Simulation summary

MgB2C2 [#58], under 5 GPa; r²SCAN; lattice parameter a 4.577 Å; b 7.015 Å; c-axis lattice parameter 2.751 Å; mass density 2.630 g/cm3; mean NN distance 1.709 Å; shortest bond length from Mg to its first coordination sphere 2.295 Å
ordered Mg0.75Zn0.25O [#65], under biaxial strain of +1.2% in the (001) plane; PBEsol on HSE06 bands + SOC; isotropically averaged electron mobility μ_e at 300 K 228.7 cm²/Vs; average electron mobility in the strained plane at 300 K 234.0 cm²/Vs; out-of-plane electron mobility at 300 K under in-plane strain 217.9 cm²/Vs
AlPt2MgBa [#119]; PET-MAD-S 1.6 (machine-learned potential); lowest zone-center optical phonon frequency (negative if imaginary) 85.92 cm⁻¹
Ga3CuCa [#22]; r²SCAN; lattice parameter a 5.820 Å; b 5.848 Å; mass density 5.687 g/cm3; mean NN distance 2.633 Å; average distance d_avg from Cu to the 4 nearest atoms 2.517 Å
Pd2Au3 [#71]; rev-vdW-DF2 (remark: doubtful: it includes the strain energy of another functional's geometry); formation energy -0.1 eV/atom
CrB-type YSi [Cmcm], +3% biaxial strain in the (100) plane; MACE-MPA-0 (machine-learned potential) (remark: without LO-TO splitting); highest-frequency Γ mode without LO–TO splitting 257 cm⁻¹
WNbGe2 [P-6m2]; PBEsol; lowest zone-center optical phonon frequency (negative if imaginary) 137.3 cm⁻¹
SrMgZnGa2 [I-4m2], -0.75% biaxial strain in the (110) plane; r²SCAN; lattice parameter a 4.394 Å; c-axis lattice parameter 11.23 Å; mass density 4.854 g/cm3; mean NN distance 2.750 Å; shortest bond length from Mg to its first coordination sphere 2.687 Å; longest Mg bond length in the first coordination shell 2.687 Å